Within DFT (r2SCAN), Gd4Si2O7S3 (I41/amd) is found to have a mean Gd Bader volume of 15.0 Å3, a mean Si Bader volume of 2.8 Å3, a mean O Bader volume of 13.4 Å3 and a mean S Bader volume of 26.8 Å3.
CaRu2P2 (I4/mmm) was studied in DFT (r2SCAN), where its mean Ca Bader volume equals 12.8 Å3, its mean Ru Bader volume equals 17.0 Å3 and its mean P Bader volume equals 17.1 Å3.
LaYTeS (R3m) was studied in r²SCAN+rVV10, where its mean La Bader volume equals 23.3 Å3, its mean Y Bader volume equals 17.6 Å3, its mean Te Bader volume equals 39.1 Å3 and its mean S Bader volume equals 28.1 Å3.
Y2RhAu (P4/mmm) was studied in DFT (r2SCAN), where its mean Y Bader volume equals 15.1 Å3, its mean Rh Bader volume equals 27.4 Å3 and its mean Au Bader volume equals 28.4 Å3.
MgCN2 (Pnma) was studied in DFT (r2SCAN), where its mean Mg Bader volume equals 5.0 Å3, its mean C Bader volume equals 5.5 Å3 and its mean N Bader volume equals 15.9 Å3.
CsAs (P-62m) was studied in r²SCAN+rVV10, where its mean Cs Bader volume equals 37.5 Å3 and its mean As Bader volume equals 36.7 Å3.
Within DFT (r2SCAN), ScIrPdZn (F-43m) is found to have a mean Sc Bader volume of 9.4 Å3, a mean Ir Bader volume of 22.0 Å3, a mean Pd Bader volume of 18.0 Å3 and a mean Zn Bader volume of 11.8 Å3.
Sr2Cu3AuAs4 (P-4m2) was studied in DFT (r2SCAN), where its mean Sr Bader volume equals 18.1 Å3, its mean Cu Bader volume equals 14.5 Å3, its mean Au Bader volume equals 22.7 Å3 and its mean As Bader volume equals 23.0 Å3.
Within r²SCAN+U, TiBO3 (C2/c) is found to have a mean Ti Bader volume of 8.2 Å3, a mean B Bader volume of 1.5 Å3 and a mean O Bader volume of 12.6 Å3.
Within r²SCAN+rVV10, C19H13BrO3S (P-1) is found to have a mean C Bader volume of 10.5 Å3, a mean H Bader volume of 6.3 Å3, a mean O Bader volume of 17.0 Å3, a mean S Bader volume of 6.9 Å3 and a mean Br Bader volume of 35.1 Å3.
C5H9NO3 (P21/c) was studied in r²SCAN+rVV10, where its mean C Bader volume equals 6.9 Å3, its mean H Bader volume equals 5.4 Å3, its mean O Bader volume equals 15.5 Å3 and its mean N Bader volume equals 13.5 Å3.
Fe3CoNi6 (P21/m) was studied in DFT (r2SCAN), where its mean Fe Bader volume equals 10.4 Å3, its mean Co Bader volume equals 10.7 Å3 and its mean Ni Bader volume equals 11.2 Å3.